- V5Al in C2/m: PET-OMat-S (machine-learned potential) shear modulus (Hill average) 36.29 GPa, Young's modulus (Hill average) 101.1 GPa, Poisson's ratio (Hill average) 0.393, longitudinal speed of sound in a polycrystal 6.039 km/s, transverse speed of sound in a polycrystal 2.535 km/s, elastic Debye temperature 355.8 K
- Zr₂WGe₂ in P4/mbm: PET-MAD-S 1.6 (machine-learned potential) shear modulus (Hill average) 99.35 GPa, Young's modulus (Hill average) 241.7 GPa, elastic constant C11 292.9 GPa, elastic constant C12 88.99 GPa, elastic constant C13 79.65 GPa, elastic constant C33 212.4 GPa